DFT results

| Compound | Symmetry | Case | Functional | Remark | Result |
|---|---|---|---|---|---|
| tetragonal LaY(AsO₄)₂ | I4̄, no. 82 | evaluated at temperature T = 600 K | DFT (r2SCAN) | - | lattice thermal conductivity κL of an individual 100 nm crystallite along the a axis 3.0 W/m-K; κL ∥ b (within one 100 nm grain) 3.0 W/m-K; intragrain lattice thermal conductivity along c for a grain size of 100 nm 2.1 W/m-K |
| monoclinic BaFe₂(P₂O₇)₂ | C2/c, no. 15 | - | hybrid DFT (HSE06) | - | clamped-ion dielectric permittivity ε(∞) 3.07; refraction index 1.75; birefringence δ 0.029; R (below Eg) 0.075; electronic part of the polarisability (αel) 25.7 Å³ per formula unit |
| monoclinic Bi₂W₃O₁₀(TeO₃)₂ | C2/c, no. 15 | - | DFT (r2SCAN) | - | hole polaron coupling constant (Froehlich alpha) 7.02; average LO phonon energy 54 meV |
| orthorhombic CaAgVO₄ | Pnma, no. 62 | - | DFT (r2SCAN) | - | conduction-band Fröhlich electron–phonon coupling constant 3.87; conduction-band polaron binding energy 186 meV; polaron effective mass m*p (electron) 4.2 m₀; hole polaron coupling constant (Froehlich alpha) 4.49; Eb (hole polaron) 212 meV; polaron effective mass mp* (holes) 6.9 m₀ |
| monoclinic AgPS₃ | C2/m, no. 12 | p-type conduction | r2SCAN with spin–orbit coupling | - | Seebeck coefficient α for a doping density of 1e+18/cm³ at 300 K 694 μV K⁻¹; Seebeck coefficient α for a doping density of 1e+19/cm³ at 300 K 496 μV K⁻¹; Seebeck coefficient α for a doping density of 1e+20/cm³ at 300 K 298 μV K⁻¹; Seebeck coefficient α for a doping density of 1e+21/cm³ at 300 K 110 μV K⁻¹ |
| tetragonal KLiTe | P4/nmm, no. 129 | p-type conduction | r2SCAN with spin–orbit coupling | - | Seebeck coefficient α for a doping density of 1e+18/cm³ at 300 K 540 μV K⁻¹; Seebeck coefficient α for a doping density of 1e+19/cm³ at 300 K 342 μV K⁻¹; Seebeck coefficient α for a doping density of 1e+20/cm³ at 300 K 150 μV K⁻¹; Seebeck coefficient α for a doping density of 1e+21/cm³ at 300 K 53 μV K⁻¹ |
| hexagonal VW₃Se₈ | P6̄m2, no. 187 | evaluated at temperature T = 600 K | r2SCAN+rVV10 | - | lattice thermal conductivity κL of an individual 100 nm crystallite along the a axis 14 W/m-K; κL ∥ b (within one 100 nm grain) 14 W/m-K; intragrain lattice thermal conductivity along c for a grain size of 100 nm 0.25 W/m-K |
| triclinic MgGe₂O₅ | P1̄, no. 2 | - | DFT (r2SCAN) | - | orientation-averaged linear expansion coefficient α(300 K) 7.9 ppm/°C; mean coefficient of linear thermal expansion from 300 to 1000 K 9.7 ppm/°C; fully quasi-harmonic thermal expansion coefficient at 300 K 8.4 ppm/°C; average Gruneisen parameter at 300 K 1.14; (∂P/∂T)_V at 300 K 3.3 MPa/K; zero-point volume expansion 0.88 % of volume |
| tetragonal SrHfO₃ | P4/mbm, no. 127 | - | hybrid DFT (HSE06) | - | clamped-ion dielectric permittivity ε(∞) 3.88; refraction index 1.97; birefringence δ 0.015; R (below Eg) 0.107; electronic part of the polarisability (αel) 8.02 Å³ per formula unit |
| ThReB4 | Cmmm | - | r2SCAN with spin–orbit coupling | The undoped crystal's own electrons and holes change the coefficient by 10 μV/K or more up to 10²¹ per cm³ at 300 K, up to 10²¹ at 600 K and up to 10²¹ at 900 K, and the second set's often at heavier doping and lower temperature too. Those values, of which some even have their sign reversed, hang on the overlap, and on giving electrons and holes the same relaxation time. r2SCAN can close a real gap. HSE06 gives these bands no gap | Seebeck coefficient along c at zero doping and T = 300 K -9 μV K⁻¹; Seebeck coefficient along c at zero doping and T = 600 K -12 μV K⁻¹; Seebeck coefficient along c at zero doping and T = 900 K -15 μV K⁻¹ |
| tetragonal ordered In₀.₅Al₀.₅Se | I4/mcm, no. 140 | - | HSE06 with spin–orbit coupling | - | Seebeck coefficient α at 300 K without doping 2 μV K⁻¹; Seebeck coefficient α at 600 K without doping 0 μV K⁻¹; Seebeck coefficient α at 900 K without doping -2 μV K⁻¹ |
| tetragonal KMgP | P4/nmm, no. 129 | evaluated at temperature T = 300 K | DFT (r2SCAN) | - | percentage ratio of third-order to harmonic forces under classical thermal sampling 18; 4ph percentage of the scattering rate of heat-carrying modes 9; percent of lattice heat conduction due to interband phonon tunneling 2 |
| triclinic CoNi₇Si₈ | P1̄, no. 2 | - | DFT (r2SCAN) | - | vibrational Helmholtz free energy at 50 K 50 meV atom⁻¹; vibrational Helmholtz free energy at 100 K 48 meV atom⁻¹; vibrational Helmholtz free energy at 200 K 38 meV atom⁻¹; vibrational Helmholtz free energy at 298 K 20 meV atom⁻¹; vibrational Helmholtz free energy at 600 K -78 meV atom⁻¹; vibrational Helmholtz free energy at 1000 K -265 meV atom⁻¹ |
| orthorhombic perovskite NaSbO₃ | - | evaluated at temperature T = 300 K | DFT (r2SCAN) | - | percentage ratio of third-order to harmonic forces under classical thermal sampling 15; 4ph percentage of the scattering rate of heat-carrying modes 12; percent of lattice heat conduction due to interband phonon tunneling 7 |
| monoclinic V₂Se₉ | C2/c, no. 15 | evaluated at temperature T = 300 K | r2SCAN+rVV10 | - | phonon frequency at 50% of cumulative κ_lat (grain size 100 nm) 36 cm-1; phonon frequency at 90% of cumulative κ_lat (grain size 100 nm) 71 cm-1 |
| layered α-LiAlO₂ | - | evaluated at temperature T = 300 K | DFT (r2SCAN) | - | frequency at which the normalised accumulated lattice thermal conductivity reaches 50% 212 cm-1; frequency at which the normalised accumulated lattice thermal conductivity reaches 90% 472 cm-1 |